{"compound": "Na2PdH4", "space_group": "I4/mmm", "system": "neutral Na vacancy, 28-atom cell", "method": "MS1", "total magnetic moment per cell [μ_B]": 1, "largest atomic spin magnetic moment [μ_B]": 0.210}
{"compound": "Ba1 Co1 Si2", "system": "(100) slab, about 10 Å thick (on the ordered crystal's own axes), with Sr for the outermost Ba", "method": "DFT (PBEsol)", "electronic density of states near the Fermi level (within about 0.2 eV) [states/eV per atom]": 0.789}
{"compound": "In3Ga2AsSb4", "space_group": "P1", "system": "Mg substituting for In (next to 1 As and 3 Sb), 1 in 9", "method": "DFT (r2SCAN)", "remark": "doubtful", "substitutional energy [eV]": 0.0}
{"compound": "Fe3 Ni1", "space_group": "Pm-3n", "method": "DFT (r2SCAN)", "electronic density of states near the Fermi level (within about 0.4 eV) [states/eV per atom]": 0.586, "spin polarisation near the Fermi level [%]": -56.94, "largest atomic spin magnetic moment [μ_B]": 2.840}
{"compound": "Co1 Hf1 Si1 (0 1 0)", "space_group": "Pnma", "system": "9.5 Å film", "method": "hybrid DFT (HSE06)", "remark": "doubtful: it includes the strain energy of another functional's geometry", "surface formation energy [J/m^2]": 2.7}
{"compound": "C3 Hf2 Ta2", "space_group": "P-1", "system": "neutral antisite Ta on the Hf sublattice, 35-atom cell", "method": "rev-vdW-DF2", "electronic density of states near the Fermi level (within about 0.4 eV) [states/eV per atom]": 0.294}
{"compound": "Au1 C2 Si1 Ta4", "space_group": "P-6m2", "system": "neutral Au vacancy, 32-atom cell", "method": "DFT (PBEsol)", "electronic density of states near the Fermi level (within about 0.4 eV) [states/eV per atom]": 0.468}
{"compound": "O4 Sn1 Zr1 (1 0 0)", "space_group": "I-4m2", "system": "7.9 Å film", "method": "r2SCAN+D3(BJ)-ATM", "surface formation energy [J/m^2]": 1.2}